DFT results

crystal	space group	functional	shear modulus [GPa]	Young's modulus [GPa]
molybdenum silicide Mo2Si	I4/mcm	r2SCAN meta-GGA	129	333
wolframite-type scandium orthotantalate	-	r2SCAN meta-GGA	79	209